According to r²SCAN+rVV10 with HSE06 band edges, R-3m Sb(0001) on Fm-3m PbF2(111) (remark: this method failed a lab check: a barrier's change between two metals on one substrate) has a barrier height Φ$_{Bn}$ of 1.72 eV and a barrier height Φ$_{Bp}$ of 3.71 eV.
Experiment gives Na on GaP a Schottky barrier for holes of 1.1 eV ((110) face, laterally homogeneous, image-force corrected, I/V). According to r²SCAN with HSE06 band edges, Na on GaP(001) (remark: this method failed a lab check: a barrier's change between two contacts on one III–V crystal; this method failed a lab check: a barrier's change between two nitrides or other such compounds on Si or Ge) has a barrier height Φ$_{Bn}$ of 1.02 eV and a barrier height Φ$_{Bp}$ of 1.21 eV.
According to r²SCAN+rVV10 with HSE06 band edges, tantalum arsenide (001) [I4$_{1}$md] on a strontium titanate (100) [Pm$\bar{3}$m] substrate (remark: this method failed a lab check: a barrier's change between two metals on one substrate) has a barrier height Φ$_{Bn}$ of 0.296 eV and a barrier height Φ$_{Bp}$ of 3.04 eV.
At the r²SCAN+rVV10 with HSE06 band edges level, P4/mmm Ba2Nb5O9(001) on P4mm BaTiO3(100) (remark: this method failed a lab check: a barrier's change between two metals on one substrate) shows a barrier height Φ$_{Bn}$ of 0.140 eV and a barrier height Φ$_{Bp}$ of 3.14 eV.
At the r²SCAN with HSE06 band edges level, the titanium digermanide/boron arsenide (001) interface (remark: this method failed a lab check: a barrier's change between two contacts on one III–V crystal; this method failed a lab check: a barrier's change between two nitrides or other such compounds on Si or Ge) shows a barrier height Φ$_{Bn}$ of 1.17 eV and a barrier height Φ$_{Bp}$ of 0.595 eV.
According to r²SCAN+rVV10 with HSE06 band edges, hafnium diselenide monolayer/tungsten(111) (remark: this method failed a lab check: a barrier's change between two contacts, against spectra) has a barrier height Φ$_{Bn}$ of 0.255 eV and a barrier height Φ$_{Bp}$ of 0.881 eV.
At the r²SCAN+rVV10 with HSE06 band edges level, P63/mmc Os(0001) on P-3m1 Mg3Sb2(0001) (remark: this method failed a lab check: a barrier's change between two metals on one substrate) shows a barrier height Φ$_{Bn}$ of -0.280 eV and a barrier height Φ$_{Bp}$ of 0.797 eV.
At the r²SCAN with HSE06 band edges level, the vanadium nitride/indium arsenide (110) interface (remark: this method failed a lab check: a barrier's change between two contacts on one III–V crystal; this method failed a lab check: a barrier's change between two nitrides or other such compounds on Si or Ge) shows a barrier height Φ$_{Bn}$ of -0.531 eV and a barrier height Φ$_{Bp}$ of 0.780 eV.
At the r²SCAN+rVV10 with HSE06 band edges level, cobalt(0001) on lithium niobate (11$\bar{2}$0) (lithium niobate structure) shows a barrier height Φ$_{Bn}$ of 1.05 eV.
According to r²SCAN+rVV10 with HSE06 band edges, tantalum disilicide (10$\bar{1}$0) [P6$_{4}$22] on a cadmium fluoride (110) [Fm$\bar{3}$m] substrate (remark: this method failed a lab check: a barrier's change between two metals on one substrate) has a barrier height Φ$_{Bn}$ of 0.255 eV and a barrier height Φ$_{Bp}$ of 4.97 eV.
At the r²SCAN+rVV10 with HSE06 band edges level, vanadium phosphide (10$\bar{1}$0) [P6$_{3}$/mmc] on a calcium oxide (100) [Fm$\bar{3}$m] substrate (remark: this method failed a lab check: a barrier's change between two metals on one substrate) shows a barrier height Φ$_{Bn}$ of 4.02 eV and a barrier height Φ$_{Bp}$ of 1.29 eV.
At the r²SCAN+rVV10 with HSE06 band edges level, Ti$_{5}$Si$_{4}$(001) [P4$_{1}$2$_{1}$2] on a barium selenide (100) [Fm$\bar{3}$m] substrate (remark: this method failed a lab check: a barrier's change between two metals on one substrate) shows a barrier height Φ$_{Bn}$ of 0.465 eV and a barrier height Φ$_{Bp}$ of 2.20 eV.